DFT results

tetragonal TaWMoSi6 (I4mm), (110) facet, t_film = 6.8 Å by r²SCAN → DOS within ~0.2 eV of EF 0.592 states/eV per atom
orthorhombic Pt5Ag (Cmmm) by PET-OMAD-S (machine-learned potential) → B0 234 GPa
tetragonal Cs2LiAgBr4 (P4mm) by MACE-MPA-0 (machine-learned potential) → elastic stiffness c11 16.54 GPa, elastic stiffness c12 20.02 GPa, elastic stiffness c13 5.15 GPa, elastic stiffness c33 19.57 GPa, elastic stiffness c44 3.59 GPa
hexagonal Sc3Ir2CoSn3 (P-62m), neutral Sc vacancy defect, calculated in a cell of 27 atoms by GGA-PBEsol → DOS within ~0.4 eV of EF 0.620 states/eV per atom, net spin magnetisation per cell 0.000 μ_B, maximum local spin moment 0.000 μ_B